{"compound": "Zr4TiMg5", "space_group": "P4/mmm", "system": "-1% biaxial strain in the (001) plane", "method": "r²SCAN", "mean atomic volume [Å³/atom]": 21.1}
{"compound": "ScMg5", "space_group": "Cm", "system": "at 1 GPa", "method": "r²SCAN", "density of states N(E) averaged over approximately EF ± 0.2 eV [states/eV per atom]": 0.626}
{"compound": "BeAg2SnSe4", "space_group": "I-42m", "system": "+2% biaxial strain in the (001) plane", "method": "PET-MAD-S 1.6 (machine-learned potential)", "total energy per atom referenced to zero strain [meV atom⁻¹]": 3.934, "mean in-plane stress σ∥ (positive = tensile) [GPa]": 1.234}
{"compound": "Ag7Cu", "space_group": "Fmmm", "method": "HSE06", "heat of formation [eV/atom]": 0.03}
{"compound": "Au2ZnGeS4", "space_group": "Pmn21", "method": "PET-OMAD-S (machine-learned potential)", "heat of formation [eV/atom]": -0.25}
{"compound": "Sr2Ca2Bi2Se", "space_group": "I4/mmm", "system": "at 1 GPa", "method": "WC", "calculated E_gap [eV]": 0.50}
{"compound": "ZrTi4Se10", "space_group": "P-3m1", "method": "rVV10", "density of states N(E) averaged over approximately EF ± 0.4 eV [states/eV per atom]": 0.399, "modulus of rigidity (Hill average) [GPa]": 23.35, "polycrystalline Young's modulus (Hill) [GPa]": 58.26, "elastic stiffness constant C11 [GPa]": 106.7, "elastic stiffness constant C12 [GPa]": 25.62, "elastic stiffness constant C13 [GPa]": 15.81}
{"compound": "CsNbN2", "space_group": "Fd-3m", "method": "PBEsol", "remark": "doubtful: two programs disagree under PBEsol", "589 nm extinction coefficient": 0.701}
{"compound": "TaNb2Co8Al", "space_group": "R3m", "system": "spins alternating (11-20) planes", "method": "PBEsol", "density of states N(E) averaged over approximately EF ± 0.4 eV [states/eV per atom]": 1.333, "spin polarization P close to the Fermi level [%]": -0.66, "energy difference ΔE relative to the calculation started from ferromagnetic (FM) order [meV per Co atom]": 0.66}
{"compound": "Zr2TiCrS8", "space_group": "P-3m1", "method": "LDA", "remark": "doubtful: it includes the strain energy of another functional's geometry", "heat of formation [eV/atom]": -1.51}
{"compound": "FeCoPtNi", "space_group": "Pmmm", "system": "-0.5% biaxial strain in the (001) plane", "method": "PBEsol", "mean atomic volume [Å³/atom]": 11.9}
{"compound": "Lu4NO3", "space_group": "Pm-3m", "system": "on the lattice of Sc4NO3", "method": "HSE06", "calculated E_gap [eV]": 0.00}